Q: What does DFT-r2SCAN give for Nb2Co3Ir (P63/mmc)?
A: The max. atomic-sphere spin moment ms is 1.68 Bohr magnetons and the energy difference E_non-AM − EAM between the most stable non-altermagnetic and altermagnetic orders is -101 meV per magnetic atom.